Calculated properties

Q: What does r²SCAN give for the (010) surface of V4C3 (space group Cmmm)?
A: The surface formation energy is 2.2 J m-2.

Q: What does r²SCAN give for a (212) slab of NbCuAl2 intermetallic (space group P4/mmm)?
A: The surface formation energy is 2.2 J m-2.

Task: estimate the r²SCAN result for a (001) slab of Ag4Sb2O5 (space group Pnna).
Answer: surface formation energy 0.3 J m-2

Task: estimate the r2SCAN+rVV10 result for a (210) slab of orthorhombic PtSi (space group Pnma).
Answer: surface formation energy 1.6 J m-2

Task: estimate the r²SCAN result for a (114) slab of TaCo4Al3 intermetallic (space group I4/mmm).
Answer: surface formation energy 2.5 J m-2

Q: What does r²SCAN give for a (001) slab of Pd5GaAl2 intermetallic (space group I4/mmm)?
A: The surface formation energy is 1.3 J m-2.

Q: What does r2SCAN+U give for a (11-22) slab of NiKIO6 (space group P312) (without spin polarization)?
A: The surface formation energy is 0.6 J m-2.

Q: What does r²SCAN give for a (101) slab of Ca3IrZn2 intermetallic (space group Pnma)?
A: The surface formation energy is 0.5 J m-2.

Task: estimate the r²SCAN result for a (100) slab of Sr2GaTaO6 (strontium gallium tantalum oxide) (space group I4/m).
Answer: surface formation energy 1.4 J m-2

Task: estimate the r²SCAN result for the (01-12) surface of Ce3Rh4 (space group R-3).
Answer: surface formation energy 1.2 J m-2

Q: What does r²SCAN give for a (331) slab of Hg3BeTe4 (mercury beryllium telluride) (space group P-43m)?
A: The surface formation energy is 0.3 J m-2.

Q: What does r2SCAN+rVV10 give for a (102) slab of CaCuO2 (calcium copper oxide) (space group P4/mmm)?
A: The surface formation energy is 1.4 J m-2.

Q: What does r²SCAN give for a (100) slab of AgMgGaSe3 (silver magnesium gallium selenide) (space group P2_1)?
A: The surface formation energy is 0.4 J m-2.

Q: What does r2SCAN+rVV10 give for a (0001) slab of Sc10Ge3Te3 (space group P-62m)?
A: The surface formation energy is 1.0 J m-2.

Task: estimate the r²SCAN result for a (110) slab of W7Mo intermetallic (space group Im-3m).
Answer: surface formation energy 3.5 J m-2

Q: What does r²SCAN give for a (10-11) slab of BaMg2Bi2 intermetallic (space group P-3m1)?
A: The surface formation energy is 0.4 J m-2.